First-principles data

LDA run on hexagonal Au2HgSn (space group P-6m2, #187) finished: volume = 21.7 Å³/atom